beta-trisilicon tetranitride in P6_3/m, No. 176, Ti_Si-B_Si, charge 0, spin 1/2, about Cs symmetry, nucleus: Si with 4 N at 1.73 to 1.76 Å, 3.21 Å from the atom with the most spin, mean of 2 alike by DD-PBE0 on HSE06 geometries (remark: the isotropic part lacks core polarization) → isotropic ²⁹Si hyperfine coupling a 4.82 MHz, axial ²⁹Si hyperfine coupling b (A∥ = a + 2b) -0.56 MHz
diamond cubic elemental silicon, Se_Si-Se_Si, charge +1, spin 1/2, about D3d symmetry, nucleus: Si with 4 Si at 2.35 to 2.36 Å, 3.86 Å from the atom with the most spin, mean of 6 alike by HSE (remark: probably depends on the cell's size; sensitive to the k-mesh; the isotropic part lacks core polarization) → isotropic ²⁹Si hyperfine coupling a -14.4 MHz, axial ²⁹Si hyperfine coupling b (A∥ = a + 2b) -0.44 MHz
zinc-blende SiGe in F-43m, No. 216, V_Si-Sn_Ge, an ordered alloy, charge +1, spin 1/2, about Cs symmetry, nucleus: Si with 4 Ge at 2.39 to 2.40 Å, 2.4 Å from the atom with the most spin, mean of 2 alike by DD-PBE0 on HSE06 geometries (remark: sensitive to the k-mesh; the isotropic part lacks core polarization) → isotropic ²⁹Si hyperfine coupling a -6.16 MHz, axial ²⁹Si hyperfine coupling b (A∥ = a + 2b) -3.92 MHz
4H-carborundum in P6_3mc, No. 186, vanadium substitutional on Si, 4H polytype, charge 0, spin 1/2, on the quasi-cubic site of Si, about Cs symmetry, nucleus: Si with 4 C at 1.87 to 1.90 Å, 3.07 Å from the atom with the most spin, mean of 2 alike by HSE (remark: the isotropic part lacks core polarization) → isotropic ²⁹Si hyperfine coupling a -26.2 MHz, axial ²⁹Si hyperfine coupling b (A∥ = a + 2b) -1.64 MHz
sinoite (disilicon dinitride oxide), C_N-C_N, charge -1, spin 1/2, about C1 symmetry, nucleus: Si with 1 O at 1.64 Å, 2 N at 1.72 to 1.73 Å and 1 C at 1.79 Å, 1.79 Å from the atom with the most spin by DD-PBE0 on HSE06 geometries (remark: the isotropic part lacks core polarization) → isotropic ²⁹Si hyperfine coupling a 34.6 MHz, axial ²⁹Si hyperfine coupling b (A∥ = a + 2b) -1.51 MHz
quartz (silicon(IV) oxide) in P3_221, No. 154, Mg_Si-Ga_Si, charge 0, spin 1/2, about C1 symmetry, nucleus: Si with 4 O at 1.60 to 1.62 Å, 3.58 Å from the atom with the most spin by DD-PBE0 on HSE06 geometries (remark: the isotropic part lacks core polarization) → isotropic ²⁹Si hyperfine coupling a 0.23 MHz, axial ²⁹Si hyperfine coupling b (A∥ = a + 2b) -0.31 MHz
hafnon (hafnium(IV) silicate), V_O-Ti_Hf, charge -2, spin 1, about Cs symmetry, nucleus: Si with 3 O at 1.69 to 1.70 Å, 2.85 Å from the atom with the most spin by PBEsol on HSE06 geometries (remark: the isotropic part lacks core polarization) → isotropic ²⁹Si hyperfine coupling a 31.6 MHz, axial ²⁹Si hyperfine coupling b (A∥ = a + 2b) 2.11 MHz